Crystal & Space group & System & Method & Remark & Result & expt. \\
\hline
B1 InP & - & (110) slab, 7.7 Å thin film & revPBE & - & surface energy 0.44 J/m^2 & InP (F-43m): surface energy 0.86 J/m² (single crystal, (110) face, indentation bend fracture) \\
Ti$_2$HfCN$_2$ & Imm2 & neutral hafnium vacancy (VHf), calculated in a cell of 30 atoms & r2SCAN & - & mean density of states in a window of roughly ±0.4 eV centred on E$_F$ 0.274 states/eV per atom & - \\
CrB-type CaSi & Cmcm & (001) surface, 9.7 Å film & PBE & - & mean nearest-neighbor separation 2.751 angstrom; slab thickness d between the centres of the outermost atoms 8.249 angstrom; separation of the closest pair of atoms 2.380 angstrom & - \\
Al$_5$PAs$_3$Sb & R3m & (11-20) slab, 6.1 Å thin film & PBE+D3(BJ) & - & ionisation energy 5.13 eV & - \\
ThGeSe & I4/mmm & - & PBEsol & - & heat of formation -1.32 eV atom⁻¹ & - \\
GeO$_2$ & P4$_3$2$_1$2 & (100) slab, 5.0 Å thin film & vdW-DF-cx & - & EA 5.21 eV & - \\
Rb$_2$SnBr$_2$Cl$_4$ & I4/mmm & - & LDA & doubtful: it includes the strain energy of another functional's geometry & E$_{mix}$ (ref. Rb$_2$SnBr$_6$ and Rb$_2$SnCl$_6$, both Fm-3m) 4.750 meV/atom & - \\
SrPd$_4$Pt & Cmmm & - & MACE-MPA-0 (machine-learned potential) & - & shear modulus (VRH average) 46.03 GPa; E$_{Hill}$ 120.4 GPa; highest Γ-point phonon frequency of the simulation cell 191.0 1/cm; E$_{mix}$ (ref. SrPt$_5$ and SrPd$_5$, both P6/mmm) -13.82 meV/atom; Poisson's ratio (Hill) 0.308; longitudinal sound velocity v$_l$ (polycrystalline) 4.034 km/s & - \\
K$_2$S & Fm-3m & (111) slab, 17.0 Å thin film & TPSS & - & EA 0.84 eV & - \\
In$_2$CS & R3m & germanium-for-indium substitution (GeIn) (4-fold site), 1 in every 14 substituted & PBEsol & - & largest single-site spin moment (m$_{max}$) 0.177 Bohr magnetons & - \\
TiSiC$_2$ & P3m1 & vanadium-for-silicon substitution (site 2 of 2), (0001) biaxial strain ε$_∥$ = +2% (ordered-cell indexing), 25% V & LDA & doubtful: the moment doesn't fit the electron count, so bands are partly filled on this k-mesh & calculated maximum bandgap in the neighbourhood of the Fermi energy 0.595 eV; calculated electronic gap between occupied and empty levels 0.000 eV & - \\
B1 LiCl & - & (110) slab, 12.6 Å thin film & LDA & - & ionisation energy 6.76 eV & - \\